Calculated properties

## NbWAl10 (space group R-3), -2% uniaxial strain along [0001]
PET-OMat-S (machine-learned potential) results
atomic volume: 15.8 Å^3/atom

## Ni<sub>3</sub>PtGeSi<sub>3</sub> (space group Pm, #6)
DFT (LDA) results
atomic volume: 12.7 Å^3/atom

## NiMnHg<sub>2</sub>F<sub>10</sub> (space group P2<sub>1</sub>/c, #14)
PBE+U results
atomic volume: 14.4 Å^3/atom

## Mg2ZnO3 (space group P-3m1), -2% biaxial strain in the (0001) plane
DFT (LDA) results
atomic volume: 8.9 Å^3/atom